Simulation summary

Within r²SCAN+rVV10, rubidium metaborate (RbBO2) [#62] is found to have a net magnetization of 0.0 μ_B/atom. Within r2SCAN meta-GGA, NdSmAl2O6 [R32] (remark: 4f moments left out) is found to have a net magnetization of 0.0 μ_B/atom. SrCa2(O2)3 [#15] was studied in r2SCAN meta-GGA, where its net magnetization equals 0.0 μ_B/atom. Within r2SCAN meta-GGA, KAg3GaTa3O12 [R-3] is found to have a net magnetization of 0.1 μ_B/atom. Within r²SCAN+rVV10, Li2BeGeTe4 [#82] is found to have a net magnetization of 0.0 μ_B/atom. Pt3Zn [#166] was studied in r2SCAN meta-GGA, where its net magnetization equals 0.0 μ_B/atom. Within r²SCAN+rVV10, CaO2 [Pnnm] is found to have a net magnetization of 0.0 μ_B/atom. Within r2SCAN meta-GGA, Mg6In2N [#123] is found to have a net magnetization of 0.0 μ_B/atom. Within r2SCAN meta-GGA, RuZn3 [#194] is found to have a net magnetization of 0.0 μ_B/atom. W35C36 [#8] was studied in r2SCAN meta-GGA, where its net magnetization equals 0.0 μ_B/atom. Zr6ZnN [P-1] was studied in r2SCAN meta-GGA, where its net magnetization equals 0.0 μ_B/atom. Within HSE06 hybrid DFT, lithium niobite (LiNbO2) [#194] is found to have a net magnetization of 0.0 μ_B/atom. Within r2SCAN meta-GGA, Hf12Re5Os4Au5 [#12] is found to have a net magnetization of 0.0 μ_B/atom. HgCd3 [#164] was studied in r²SCAN+rVV10, where its net magnetization equals 0.0 μ_B/atom. Within r²SCAN+rVV10, Sc5GeTa18S36 [#149] is found to have a net magnetization of 0.0 μ_B/atom. Within r2SCAN meta-GGA, Mg2Pt4Ge [#123] is found to have a net magnetization of 0.0 μ_B/atom.